Calculated properties

| Compound | Symmetry | System | Method | Remark | Result |
|---|---|---|---|---|---|
| InOF | Fddd | (011) surface, another cut | DFT-r2SCAN | may be polar | surface energy 1.3 J/m² |
| SmPdAl | Pnma | - | DFT-r2SCAN | - | energy of formation -0.9 eV per atom |